At the RPBE at r²SCAN's lattice level, the carbon–hydrogen complex (C_Si–H_i) in 3C-SiC (F-43m) (3C polytype, charge 0, C3v symmetry, local vibrational mode: the 2nd highest of 5, a bend or wag of H across its bond to C, 2-fold degenerate) (remark: may lie within the host's longitudinal optical band) shows a harmonic wavenumber of 979 cm^-1.

According to HSE06 ΔSCF, an O atom (bonded to 3 Al at 1.82 to 2.15 Å; 4.8 Å from the defect's centre; 6.5 Å into the amorphous Al2O3 from the interface) at an O vacancy (charge 0; 3.8 Å into the amorphous Al2O3 from the interface) in a stack of Al2O3 on Si(001) (remark: atoms' shifts narrowly missed their lab check; one small model of the interface; includes a wider rearrangement of the stack; not converged with the cell's size) has an O 1s binding energy shift relative to the average inside the defect-free amorphous Al2O3 of 0.52 eV.

At the DD-PBE0 level, interstitial oxygen in amorphous indium gallium zinc oxide (In:Ga:Zn = 2:1:2) (remark: a learned potential made the glass; not checked against measurements; it may sooner change its charge at some sites; a lower hop is often missed) shows a standard deviation over sites of the lowest single-hop barrier (charge -2, the spare oxide ion moves on) of 0.25 eV.

At the HSE06-D3(BJ)//r²SCAN+rVV10 with a ωB97M-V cluster correction level, the etch step (*O)2SiF2 + HF(g) → (*O)SiF3 + *OH (HF breaking the Si-O back bond, with a neighbouring group of the surface as the proton's relay; once the site has reacted with 1 HF) on NH2-terminated α-cristobalite SiO2(101) at 4.9 NH2 nm⁻² (1.63 nm² surface cell) (remark: r2SCAN+rVV10 missed its lab check on barriers; the surface is metastable, as it has a lower form) shows an activation barrier relative to the adsorbed reactants of 0.78 eV, a transition-state energy relative to the separated reactants of 0.22 eV and a reverse activation barrier of 0.65 eV.

At the DFT-PBEsol level, C diffusion along the Σ7 (21-30)[0001] symmetric tilt grain boundary in hcp Ru (remark: the same calculation in r2SCAN missed its lab check) shows a Q = E_f + Em along [0001] (E_f = 0 if no defect must form) of 0.79 eV, a Q = E_f + Em along [4-510] (E_f = 0 if no defect must form) of 1.94 eV, an activation energy in the easiest direction minus the bulk value of -0.79 eV and an activation energy in the easiest direction minus the bulk value, plus the segregation energy of -2.10 eV.

According to PBEsol ΔSCF on r²SCAN+rVV10 geometries, a surface Al atom (bonded to 5 O, and to N of the adsorbate; 1.9 Å below the adsorbate-free surface's top heavy atom) beside intact adsorbed (3-aminopropyl)triethoxysilane on amorphous Al2O3 bearing 7.2 OH groups per square nanometer (coverage 0.45 × 10¹⁴ cm⁻²) (remark: its lab check passed, but had no case like this; one small patch, and a learned potential made the glass; the surface is metastable, as it has a lower form) has an Al 2p3/2 core-level shift with respect to the substrate line of 0.37 eV.

At the DFT-r2SCAN level, cleavage through a sheet of Li on Cu sites in the (100) plane of Cu (Fm-3m) (3.92 Li per nm² or 1 per 4 primitive cells of the plane, neutral cell, cut between atomic planes 1.79 Å apart, with Li in the crystal before cleaving) shows a Li Bader charge of 0.84 e, a minimum Li-Cu distance of 2.527 Å and an elongation along the sheet normal of 0.04 Å.

At the LC-ωPBE-D3(BJ)/SMD//B3LYP-D4 with no outer waters and a literature proton hydration energy level, the aqueous equilibrium [Sn(HSO4)(H2O)4]⁺ ⇌ [Sn(SO4)(H2O)3] + H2O + H⁺ (ligand, in any protonation state: sulfate) (remark: the same calculation in ωB97M-V/SMD missed its lab check; the method's mean absolute error on like measurements is 4.1 log units) shows a −log₁₀ Ka (T = 25 °C) of -6.8.

According to rev-vdW-DF2, SiH2CH3 adsorbed on Ru/Si-terminated CsCl-type RuSi(110) precovered with 7.2 Cl per nm² (surface cell area 0.97 nm²) (remark: the surface itself rearranges) has a d_min(Si–Ru), adsorbate Si to surface Ru of 2.48 Å, a nearest-neighbour distance from adsorbate Si to surface Si of 2.86 Å, a d_min(H–Ru), adsorbate H to surface Ru of 1.68 Å, an adsorbate C–H bond length of 1.10 Å, an adsorbate C–Si bond length of 1.86 Å and a longest Si–H bond in the adsorbed species of 1.78 Å.

According to DFT-r2SCAN, an O atom (bonded to 3 In and 1 Ga; 3.69 Å from the defect) at interstitial H (charge -1; as H on metal; nearest metals Ga at 1.6 Å, In at 2.0 Å, In at 3.3 Å, Ga at 3.4 Å and Ga at 3.5 Å) in a-InGaO (In:Ga = 1:5) (remark: such values missed their lab check; a learned potential made the glass; usually not the lowest form at this charge) has a nuclear quadrupole coupling constant C_Q of ¹⁷O of 2.81 MHz and an EFG tensor asymmetry of 0.89.

According to LAK ΔSCF on r²SCAN geometries, a Zn atom (neighbours O at 1.90, 1.91 and 1.96 Å; H at 1.71 Å; nearest metal Zn at 2.88 Å; 1.71 Å from the defect) at an O vacancy holding one H (charge -1; as H on metal; the missing O was bonded to 3 In and 2 Zn; nearest metals In at 1.8 Å, Zn at 2.1 Å, In at 2.3 Å, In at 2.8 Å and Zn at 2.9 Å) in a-InZnO (In:Zn = 1:2) (remark: not checked against measurements; a learned potential made the glass; it may ionize in a larger cell; metals trap two of the electrons, and in HSE06 such forms are almost never as stable as charge +1; without the cell's charged background, about 0.2 eV higher per unit of positive charge) has a core-electron binding energy shift ΔCEBE of Zn 2p from the Zn mean in the defect-free film of 0.23 eV.

At the DFT-r2SCAN level, the sodium–hydrogen complex (Na_Cu–H_i) in cuprite (Cu2O) (charge +1, C1 symmetry, local vibrational mode: the 4th highest of 6, mostly of atoms other than the defect's H, in a phonon gap) (remark: its lab check passed, but had no case like this; the structure may be metastable in r2SCAN) shows a harmonic wavenumber of 456 cm^-1, a harmonic wavenumber with deuterium substituted for the hydrogen atom of the defect of 442 cm^-1 and an ω_harm (¹⁶O→¹⁸O, one O at 0.98 Å from defect H) of 438 cm^-1.

At the r²SCAN on r²SCAN+rVV10 geometries level, the reaction Hf-O + H2S → Hf-SH + H-O of one molecule with one Hf-O bond in amorphous HfO2 (at one 2.48 Å bond picked as typical, with the attacked Hf bonded to 7 O, and the leaving O to 3 Hf at angles of 96° and 138° to the bond) (remark: the same calculation in r2SCAN+rVV10 missed its lab check on reaction energies; a learned potential made the glass; other bonds change too; the search is unsure in glasses with a metal; the molecule falls apart with no barrier; the attacked bond doesn't fully break; includes a lasting rearrangement of the glass) shows a reaction energy ΔE referenced to the isolated molecule and the bare glass, negative if favorable of 2.67 eV.

At the DD-PBE0 on HSE06 geometries level, Cd on In's site next to Cd on In's site in zinc-blende InP (F-43m) (charge -1, spin 1/2, about C2v symmetry, nucleus: P with 4 In at 2.56 to 2.57 Å, 8.34 Å from the atom with the most spin, mean of 2 alike) (remark: probably depends on the cell's size) shows a N↑ − N↓ in the atom's Voronoi cell of 0.026 electrons.

At the r²SCAN+rVV10 level, the etch step Br2(g) → Br (on 1 O) + Br (on 1 Sn) (Br2 breaking its Br-Br bond) on pristine rutile SnO2(110) (1.29 nm² surface cell) (remark: may be too low, as electrons may enter the slab's coarsely sampled conduction band; sensitive to the slab's thickness; so low a frequency is only rough) shows a lower bound on the wavenumber of the unstable (imaginary) mode at the TS of 68 cm^-1.

According to HISS + one-dimensional multiphonon theory with HSE06 coupling, the vacancy–hydrogen complex (V_As–H_i) in ZB GaAs (M_tot = 1 μ_B at q = -1, M_tot = 0 μ_B at q = -2) (remark: one charge is never the lowest (negative U); the same atoms are lower as another defect; one vibration describes it poorly; such values missed their lab check badly, and real capture can be far faster) has a direct MPE electron capture cross section at 300 K (initial charge -1) of 6.9e-19 cm².

According to DFT-PBEsol, N interstitial at the 1/2⟨111⟩ edge dislocation in Ta (Im-3m) (dislocation with b = 1/2⟨111⟩ lying along ⟨112⟩ in the (110) slip plane, defect–image distance 8.0 Å along the line) has a N nearest-neighbour distance in bulk of 2.01 Å and a q_Löwdin(N), bulk of -0.58 e.

According to LC-ωPBE-D3(BJ)/SMD//B3LYP-D4, OH⁻-induced splitting of In(NH2)2(NH3)-NHIn(NH2)2(NH3) (InN model cluster) at its In–N bond under aqueous conditions (1 M etchant, +3 explicit H2O, hydrolytic cleavage) (remark: this method missed its lab check; the change with temperature is unreliable; the metal has fewer neighbors than in many solids, so may react far more easily than its film; the metal may hold too few waters; ωB97M-V's barriers on metals are below measured ones; forms with a further bridge, which can be much lower, were left out) has a log10 of the pseudo-first-order Eyring rate constant per bond in s⁻¹ at 80 °C and 1 mol/L etchant of 6.1.

According to PBEsol + Landauer transport, Ni at the Σ3 (111)[1-10] symmetric tilt grain boundary (coherent twin) in fcc Al (substituting for Al, 1.21 solute atoms per nm²) (remark: the same calculation in r2SCAN missed its lab check on pure metals' clean boundaries; the solute hardly binds there; the solute's site lies off the boundary plane; may not be converged) has a RA_doped − RA_clean of 0.012 fΩ m², a Sharvin-corrected specific resistance of 0.144 fΩ m², a 1 − T̄ (T̄ = mean electron transmission probability) of 17.5 % and a Landauer conductance per unit cross-sectional area of 1.215 ×10¹⁵ S/m².

At the HSE06-D3(BJ) on r²SCAN+rVV10 geometries level, a bilayer of GaSe-type Ga2SSe (S-Ga-Ga-Se from the bottom) on H-MoTe2 in AbA AbbA stacking (stacking written from the bottom layer up, anion sites capitalized, lattice mismatch fully accommodated by strain) (remark: not checked against measurements) shows a change in electrostatic potential from the bottom vacuum to the top vacuum of 243.0 mV.

According to r²SCAN+rVV10, WCl5 adsorbed on the clean β-Ga2O3(010) surface (associative (non-dissociative) adsorption at 0.73 nm⁻²) (remark: not checked against measurements; the surface is metastable, as it has a lower form; at best metastable, as a reacted form is lower in r2SCAN+rVV10; a bond of the surface opens) has an adsorption energy E_ads (negative = exothermic) of -3.93 eV.

According to RPBE ΔSCF on r²SCAN+rVV10 geometries, a C atom (bonded to O and Co, and to Ir of the surface; one of 3 alike) of intact adsorbed Co(CO)3(NO) on adsorbate-free Ir (111) facet (coverage 0.98 × 10¹⁴ cm⁻²) (remark: not checked against measurements; at best metastable, as a reacted form is lower) has a C 1s BE shift (adsorbate-free surface WF added, ref. C bound to O and Co in Co(CO)3(NO) gas) of -2.35 eV.

At the DFT-r2SCAN level, an O atom (bonded to 1 In, 1 Ga and 1 Zn; to 1 In, 2 Ga and 1 Zn without the defect; 3.37 Å from the defect) at an O vacancy holding one H (charge +1; as H on metal; the missing O was bonded to 2 In and 2 Ga; nearest metals Ga at 1.9 Å, Ga at 2.2 Å, In at 2.4 Å, In at 2.4 Å and Zn at 3.5 Å) in amorphous InGaZnO_x (In/Ga/Zn molar ratio 2/3/1) (remark: not checked against measurements; a learned potential made the glass; without the cell's charged background, about 0.2 eV higher per unit of positive charge; with the core hole its sign may differ) shows an O 1s binding energy shift in the initial-state approximation, relative to the O mean in the pristine film of 0.48 eV and an initial-state chemical shift of the O 1s XPS binding energy from the same atom's defect-free value of 0.21 eV.

At the r²SCAN+rVV10 level, the reaction SiH3Cl(g) → SiH3* + Cl* (dissociative adsorption) at two top atoms that face each other across a trough (bare Si and bare Si) on hydrogen-passivated silicon (110) surface outside the reaction site (1.25 nm² surface cell) shows a ΔZPE‡ (transition state minus adsorbed state) of -0.03 eV, a ZPE(TS) − ZPE(separated reactants) of -0.02 eV, a ZPE(adsorbed state before reaction) − ZPE(separated reactants) of 0.01 eV and a zero-point energy correction to the reaction energy from the separated reactants to the product of 0.04 eV.

At the DD-PBE0 level, interstitial O in amorphous In-Zn oxide (In:Zn = 1:1) (mean over sites) (remark: a learned potential made the glass; not checked against measurements; it may sooner change its charge at most sites; a lower hop is often missed) shows a lowest single-hop barrier (charge 0, the O-O bond passes to another pair of O) of 1.56 eV.

At the DFT-r2SCAN level, an O atom (bonded to 4 Zn; to 5 Zn without the defect; 3.25 Å from the defect) at an O vacancy with one H 2.4 Å away (charge -1; as H on metal; the missing O was bonded to 4 Zn; the metals nearest to the vacant site are Zn at 1.6 Å, Zn at 1.6 Å, Zn at 1.8 Å, Zn at 2.3 Å and Zn at 3.2 Å) in a-GaZnO (Ga:Zn = 1:5) (remark: such values missed their lab check; a learned potential made the glass; the structure isn't a minimum in HSE06; it may ionize in a larger cell; metals trap two of the electrons, and in HSE06 such forms are almost never as stable as charge +1; the sign means little, as η is near 1) shows a nuclear quadrupole coupling constant C_Q of ¹⁷O of 2.28 MHz and an EFG tensor asymmetry of 0.98.

According to DFT-r2SCAN, an O atom (bonded to 3 In and 1 Ga; 2.78 Å from the defect) at an O vacancy with one H 4.4 Å away (charge +1; as H on metal; the missing O was bonded to 1 In and 2 Ga; the metals nearest to the vacant site are Ga at 2.1 Å, Ga at 2.5 Å, In at 2.7 Å, In at 3.1 Å and Ga at 3.2 Å) in amorphous In-Ga oxide (In:Ga = 2:1) (remark: such values missed their lab check; a learned potential made the glass) has a nuclear quadrupole coupling constant C_Q of ¹⁷O of 2.62 MHz and an EFG tensor asymmetry of 0.59.

According to DFT-r2SCAN, a Ga atom (bonded to 4 O; 3.75 Å from the defect) at an O vacancy (charge 0; the missing O was bonded to 2 Ga and 2 Zn; nearest metals Ga at 1.3 Å, Zn at 1.8 Å, Zn at 2.0 Å, Ga at 2.4 Å and Ga at 3.2 Å) in amorphous InGaZnO_x (In/Ga/Zn molar ratio 1/2/1) (remark: not checked against measurements; a learned potential made the glass; includes a lasting rearrangement of the glass; with the core hole its sign may differ) has a Ga 1s binding energy shift in the initial-state approximation, relative to the Ga mean in the pristine film of -0.15 eV and an initial-state chemical shift of the Ga 1s XPS binding energy from the same atom's defect-free value of 0.01 eV.

According to rev-vdW-DF2, Cl(ads) on NbSi2(10-12) (Si termination, CH3 precoverage 7.8 nm⁻²) (surface cell area 1.53 nm²) (remark: the surface itself rearranges; may include a further rebuilding of the surface) has a net atoms-in-molecules (AIM) charge of the adsorbate of -0.63 e, a Δφ on adsorption of 0.07 eV and a highest harmonic vibrational frequency of the adsorbate of 219 cm^-1.

At the PBE0-D3(BJ)//ωB97X-D3(BJ) level, the reactant complex of the gas-phase protolysis MoO(CH3O)Cl3 + CH3OH → MoO(CH3O)2Cl2 + HCl (singlet) (remark: not checked against measurements) shows a H − H(separated reactants) at 298 K of -57.2 kJ/mol.

At the ωB97X-D3(BJ) level, the gas-phase protolysis Si(CH3)3(N(CH3)2) + CH3C(O)OH → Si(CH3)2(N(CH3)2)(OC(CH3)(O)) + CH4 shows a singlet TS entropy relative to isolated reactants (T = 298 K, p = 1 bar) of -202.1 J/(mol K) and a ZPVE term in the enthalpy barrier for the singlet channel with respect to infinitely separated reactants of -2.1 kJ/mol.

According to PBE0-D3(BJ)//ωB97X-D3(BJ), the gas-phase protolysis Ti(CH3)Cl3 + HI → TiCl3I + CH4 (remark: the same calculation in ωB97M-V missed its lab check on activation energies) has a singlet TS enthalpy relative to isolated reactants (T = 298 K) of 46.6 kJ/mol.